Computed values

Ta$_2$TiVC$_3$ in Cm, #8 by r²SCAN => density 10.09 g/cc, mean nearest-neighbor separation 2.086 Å, cell length a 10.30 Å, unit-cell edge length b 3.098 Å, length of lattice vector c 5.261 Å, lattice angle β of the conventional cell 103.2 deg
V$_5$Fe in Cmmm, #65 by r²SCAN => density 6.856 g/cc, mean nearest-neighbor separation 2.490 Å, cell length a 4.192 Å, unit-cell edge length b 12.34 Å, length of lattice vector c 2.908 Å, ⟨d⟩ from the V site to its 12 NNs 2.662 Å
BaNiCl$_6$ in R-3m, #166 by r²SCAN => density 3.478 g/cc, mean nearest-neighbor separation 2.352 Å, cell length a 9.295 Å, length of lattice vector c 7.824 Å, mean first-shell distance at the Cl site 2.233 Å
Fe$_6$InGa$_3$Al$_2$ in Cm, #8 by GGA-PBEsol => density 7.764 g/cc, mean nearest-neighbor separation 2.543 Å, cell length a 7.612 Å, unit-cell edge length b 7.227 Å, length of lattice vector c 5.860 Å, lattice angle β of the conventional cell 108.9 deg
WCoGe in Pnma, #62 by r²SCAN => density 13.21 g/cc, mean nearest-neighbor separation 2.396 Å, cell length a 6.185 Å, unit-cell edge length b 3.626 Å, length of lattice vector c 7.070 Å, ⟨d⟩ from the W site to its 11 NNs 2.740 Å
Ni8Sb2P in C2/m by r²SCAN => density 8.996 g/cc, mean nearest-neighbor separation 2.326 Å, cell length a 13.39 Å, unit-cell edge length b 4.109 Å, length of lattice vector c 5.471 Å, lattice angle β of the conventional cell 114.1 deg
Mo$_2$SnB in R3m, #160 by r²SCAN => density 8.927 g/cc, mean nearest-neighbor separation 2.354 Å, cell length a 3.197 Å, length of lattice vector c 20.26 Å, ⟨d⟩ from the B site to its 6 NNs 2.188 Å
Co$_3$AuNi$_4$ in Cm, #8 by GGA-PBEsol => density 11.12 g/cc, mean nearest-neighbor separation 2.442 Å, cell length a 16.38 Å, unit-cell edge length b 2.542 Å, length of lattice vector c 4.381 Å, lattice angle β of the conventional cell 95.08 deg
MoPtCo$_6$ in P4/mmm, #123 by GGA-PBEsol => density 11.76 g/cc, mean nearest-neighbor separation 2.511 Å, cell length a 3.568 Å, length of lattice vector c 7.147 Å, ⟨d⟩ from the Pt site to its 12 NNs 2.536 Å
TiNbCo$_4$ in F-43m, #216 by r²SCAN => density 8.598 g/cc, mean nearest-neighbor separation 2.468 Å, cell length a 6.626 Å, ⟨d⟩ from the Ti site to its 16 NNs 2.776 Å
Hf$_8$In in I4/mmm, #139 by r²SCAN => density 12.90 g/cc, mean nearest-neighbor separation 3.100 Å, cell length a 9.568 Å, length of lattice vector c 4.340 Å, ⟨d⟩ from the Hf site to its 12 NNs 3.147 Å
Fe$_7$Co in I4/mmm, #139 by r²SCAN => density 8.056 g/cc, mean nearest-neighbor separation 2.459 Å, cell length a 4.030 Å, length of lattice vector c 11.42 Å, ⟨d⟩ from the Co site to its 8 NNs 2.457 Å
In$_3$O in P6$_3$22, #182 by r²SCAN => density 7.132 g/cc, mean nearest-neighbor separation 2.453 Å, cell length a 6.141 Å, length of lattice vector c 5.140 Å, ⟨d⟩ from the In site to its 2 NNs 2.453 Å
ScS$_2$ in C2/m, #12 by HSE06 => density 3.089 g/cc, mean nearest-neighbor separation 2.390 Å, cell length a 8.534 Å, unit-cell edge length b 3.978 Å, length of lattice vector c 6.937 Å, lattice angle β of the conventional cell 95.26 deg
ordered Cu$_2$Cd$_{0.5}$Hg$_{0.5}$I$_4$ in Amm2, #38 by HSE06 => density 5.471 g/cc, mean nearest-neighbor separation 2.670 Å, cell length a 8.732 Å, unit-cell edge length b 8.732 Å, length of lattice vector c 12.60 Å, ⟨d⟩ from the I site to its 3 NNs 2.706 Å
Zr$_2$Se$_3$ in R-3, #148 by r²SCAN => density 5.869 g/cc, mean nearest-neighbor separation 2.716 Å, cell length a 6.541 Å, ⟨d⟩ from the Zr site to its 6 NNs 2.727 Å